Simulation summary

Crystal & Case & Method & Remark & Transition level above valence band of Si (+1/0) [eV] \\
\hline
an O vacancy with added OH near the interface of Si4O5N2 on Si(001) & 0.3 Å into the amorphous Si4O5N2 from interface 1 & DFT (r2SCAN) & one site in one model; one charge is only metastable; a lower structure may be missing; a nearby site is lower; a lower state of another sort isn't counted; its depth differs with its charge; the same calculation in HSE06 missed its lab check & -0.09 \\